First-principles data

[PBEsol on r2SCAN geometries] cubic BAs (No. 216), H interstitial at the (111) coherent twin boundary, rotational twin, charge state +1 (remark: not checked against measurements): minimum segregation energy over sites in the planar fault, for the side of the polar fault on which the defect has the lower energy, negative if bound to the fault = -0.076 eV
[r2SCAN (VASP)] cubic Ge (No. 227), Ge-site Se at the (111) ISF, defect charge of 0 (remark: not checked against measurements; the reference site may not be converged): E_seg at the site nearest the fault plane, negative for binding = -0.306 eV, Δγ per 1% of sites (dilute random solution estimate) = -11.3 mJ/m²
[DFT (r2SCAN)] Ru (P63/mmc), Hf on Ru's site at the top of the slip by 1/3[-12-10] on (10-10) (remark: not checked against measurements; the reference site may not be converged): E_seg at the site nearest the fault plane, negative for binding = -0.897 eV
[PBEsol on r2SCAN geometries] hexagonal GaN (No. 186), Sb_Ga at the (0001) extrinsic stacking fault, defect charge of 0 (remark: not checked against measurements; a lower structure may be missing): E_seg at the site nearest the fault plane, negative for binding = -0.022 eV, segregation energy at the lowest-energy site near the fault (negative = bound) = -0.053 eV
[DFT (r2SCAN)] cubic AlRu (No. 221), Sc_Al at the unstable stacking fault (USF) of the [001](110) slip system (remark: not checked against measurements; this method probably overstates the magnetism; the straight path's top, though a path that relaxes sideways is lower): E_seg at the site nearest the fault plane, negative for binding = 0.091 eV, segregation energy at the lowest-energy site near the fault (negative = bound) = -0.113 eV
[HSE06 on r2SCAN geometries (VASP)] cubic Si (No. 227), As_Si at the (111) extrinsic stacking fault, defect charge of +1 (remark: not checked against measurements): E_seg at the site nearest the fault plane, negative for binding = 0.018 eV, segregation energy at the lowest-energy site near the fault (negative = bound) = -0.016 eV
[HSE06 on r2SCAN geometries (VASP)] cubic InP (No. 216), In-site Tl at the (111) ISF, defect charge of 0 (remark: not checked against measurements): E_seg at the site nearest the fault plane, negative for binding = 0.008 eV, segregation energy at the lowest-energy site near the fault (negative = bound) = 0.000 eV
[RPBE on rescaled rev-vdW-DF2 geometries] Mo_Si in RhSi(011) (MnP type, Si termination, depth 2.6 Å), indexed with b < a < c (remark: the same calculation in rev-vdW-DF2 missed its lab check on pure metals; reference state: a whole plane shifted sideways, so it may depend on the slab's size): segregation energy relative to the equivalent site 4.2 Å below the surface (negative if this site is favored) = -0.52 eV
[PBEsol on r2SCAN geometries] CdS (P63mc), interstitial Na at the I2 stacking fault on (0001), charge +1 (remark: not checked against measurements): minimum segregation energy over sites in the planar fault, for the side of the polar fault on which the defect has the lower energy, negative if bound to the fault = 0.359 eV, minimum segregation energy over sites near the planar fault, for the side of the polar fault on which the defect has the lower energy, negative if bound to the fault = 0.007 eV
[DFT (r2SCAN)] cubic Ir (No. 225), Ir-site Sc at the (111) ISF (remark: not checked against measurements): E_seg at the site nearest the fault plane, negative for binding = -0.394 eV
[PBEsol on r2SCAN geometries] cubic Cu (No. 225), Al_Cu at the (111) extrinsic stacking fault (remark: not checked against measurements): E_seg at the site nearest the fault plane, negative for binding = -0.054 eV, segregation energy at the lowest-energy site near the fault (negative = bound) = -0.054 eV
[RPBE on rescaled r2SCAN geometries (VASP)] cubic Al (No. 225), Al-site Os at the (111) ISF (remark: not checked against measurements; the reference site may not be converged): E_seg at the site nearest the fault plane, negative for binding = 0.109 eV, segregation energy at the lowest-energy site near the fault (negative = bound) = -0.097 eV
[BEEF-vdW on rescaled rev-vdW-DF2 geometries] one aluminum atom incorporated on the cobalt sublattice of CoSi at 0.9 Å below the Co/Si-terminated (100) face, Al does not stay on-site when relaxed (remark: the same calculation in rev-vdW-DF2 missed its lab check on pure metals): segregation energy relative to the equivalent site 4.3 Å below the surface (negative if this site is favored) = -0.76 eV
[HSE06 on r2SCAN geometries] cubic ZnSe (No. 216), Zn-site Li at the (111) ISF, defect charge of -1 (remark: not checked against measurements): dopant segregation energy at the site closest to the fault plane, taken from the side of the polar fault with the lower dopant energy, negative values meaning segregation is favored = 0.004 eV, minimum segregation energy over sites near the planar fault, for the side of the polar fault on which the defect has the lower energy, negative if bound to the fault = -0.004 eV
[PBEsol on r2SCAN geometries] cubic Rh (No. 225), Re_Rh at the (111) CTB (remark: not checked against measurements): E_seg at the site nearest the fault plane, negative for binding = -0.061 eV, segregation energy at the lowest-energy site near the fault (negative = bound) = -0.069 eV
[RPBE on r2SCAN geometries] cubic W (No. 229), substitutional Si on the W site at the maximum of the generalized stacking fault energy (GSFE) curve for 1/2[11-1] slip on the (112) plane (remark: not checked against measurements): E_seg at the site nearest the fault plane, negative for binding = -1.116 eV